Simulation summary

Within DFT-r2SCAN, a vacancy of Ti in tetragonal SrTiO3 in I4/mcm (net spin 0 μB at charge -2 and 1 μB at charge -3, in a metastable form at charge -2) (remark: one charge is never the lowest (negative U); one vibration describes it poorly; depends on the cell's size; may include a distortion of the host itself; such values missed their lab check) is found to have an accepting-mode phonon energy ħΩ for charge state -2, along the -2/-3 configuration coordinate of 51 meV and an accepting-mode phonon energy ħΩ for charge state -3, along the -2/-3 configuration coordinate of 23 meV.
The point defect La_Hf in ferroelectric orthorhombic hafnium dioxide (total spin moment of 3 μB in the +2 charge state and 2 μB in the +1 charge state) was studied in DFT-r2SCAN (remark: the same atoms are lower as another defect; the spin is unsure; one charge would lose its carrier to a band; such values missed their lab check), where its accepting-mode phonon energy ħΩ for charge state +2, along the +2/+1 configuration coordinate equals 22 meV, its lattice relaxation energy in charge state +1, starting from the relaxed structure of charge state +2 equals 0.89 eV, its Huang–Rhys S of the final charge state +1 after a vertical transition at the geometry of charge state +2 equals 24, its accepting-mode phonon energy ħΩ for charge state +1, along the +2/+1 configuration coordinate equals 29 meV and its full width at half maximum of the emission band at 0 K for electron capture at charge +2 equals 0.41 eV.
The point defect Al_Zr in ordered Hf₀.₅Zr₀.₅O₂ in No. 7 (total spin moment of 1 μB in the 0 charge state and 0 μB in the -1 charge state) was studied in DFT-HSE06 (remark: the same atoms are lower as another defect; such values missed their lab check), where its accepting-mode phonon energy ħΩ for charge state 0, along the 0/-1 configuration coordinate equals 29 meV, its lattice relaxation energy in charge state -1, starting from the relaxed structure of charge state 0 equals 1.51 eV, its Huang–Rhys S of the final charge state -1 after a vertical transition at the geometry of charge state 0 equals 39, its accepting-mode phonon energy ħΩ for charge state -1, along the 0/-1 configuration coordinate equals 34 meV and its full width at half maximum of the emission band at 0 K for electron capture at charge 0 equals 0.58 eV.
The point defect Sc_Zr in baddeleyite (zirconium oxide) (total spin moment of 1 μB in the 0 charge state and 0 μB in the -1 charge state) was studied in DFT-r2SCAN (remark: the same atoms are lower as another defect; depends on the cell's size; such values missed their lab check), where its accepting-mode phonon energy ħΩ for charge state 0, along the 0/-1 configuration coordinate equals 30 meV, its lattice relaxation energy in charge state -1, starting from the relaxed structure of charge state 0 equals 0.32 eV, its Huang–Rhys S of the final charge state -1 after a vertical transition at the geometry of charge state 0 equals 4.4, its accepting-mode phonon energy ħΩ for charge state -1, along the 0/-1 configuration coordinate equals 40 meV and its full width at half maximum of the emission band at 0 K for electron capture at charge 0 equals 0.38 eV.